Formula	Symmetry	Case	Functional	Work function [eV]
TiTaW(11-20) surface	P3m1, No. 156	6.8 Å film	vdW-DF	4.25